First-principles data

| Formula | Symmetry | System | Functional | Surface energy [J/m^2] |
|---|---|---|---|---|
| Nb11VSi11B | Amm2 | (001) surface | DFT (r2SCAN) | 1.74 |
| Th₂CSe | R-3m | (10-14) surface plane | r2SCAN+rVV10 | 1.26 |